monoclinic C8H24Cl2N2O in C2/c / r2SCAN+rVV10 shifted to the HSE06 gap / 589 nm refractive index along an indicatrix axis inclined at 8° to a: 1.59 / refractive index (589 nm, nearly ⊥ ab plane): 1.61 / real part of the refractive index for E ∥ b at 589 nm: 1.62
monoclinic LiTlFeCl5 in C2/c / r2SCAN+U+rVV10 shifted to the HSE06 gap / 589 nm refractive index along an indicatrix axis inclined at 26° to a: 1.96 / refractive index at 46° from [001] at a wavelength of 589 nm: 1.99 / real part of the refractive index for E ∥ b at 589 nm: 2.01
K2NiZr2F12·6H2O in P21/c / r2SCAN+U shifted to the HSE06 gap / refractive index at 47° from [001] at a wavelength of 589 nm: 1.47 / real part of the refractive index for E ∥ b at 589 nm: 1.48 / 589 nm refractive index along an indicatrix axis inclined at 24° to a: 1.49
Fr2Tl3F5 in C2/m / r2SCAN shifted to the HSE06 gap / 589 nm refractive index along an indicatrix axis inclined at 6° to a: 1.88 / refractive index (589 nm, nearly ⊥ ab plane): 1.90 / real part of the refractive index for E ∥ b at 589 nm: 1.92
C15H13ClN4O in P-1 / r2SCAN+rVV10 shifted to the HSE06 gap / 589 nm refractive index along an indicatrix axis inclined at 44° to a: 1.52 / refractive index at 589 nm in a direction 34° from the b axis: 1.90 / refractive index at 33° from [001] at a wavelength of 589 nm: 2.05
triclinic C19H24N4O3 in P1 / r2SCAN+rVV10 shifted to the HSE06 gap / refractive index at 589 nm in a direction 49° from the b axis: 1.54 / refractive index at 589 nm in a direction 41° from the b axis: 1.80 / 589 nm refractive index along an indicatrix axis inclined at 41° to a: 1.89
triclinic C4H20B20Te4 in P-1 / r2SCAN+rVV10 shifted to the HSE06 gap / refractive index at 39° from [001] at a wavelength of 589 nm: 1.99 / refractive index at 589 nm in a direction 23° from the b axis: 2.05 / 589 nm refractive index along an indicatrix axis inclined at 46° to a: 2.29
monoclinic KFeHfS3 in P2_1/m / r2SCAN shifted to the HSE06 gap / 589 nm refractive index along an indicatrix axis inclined at 32° to a: 2.37 / refractive index at 54° from [001] at a wavelength of 589 nm: 3.42 / real part of the refractive index for E ∥ b at 589 nm: 3.26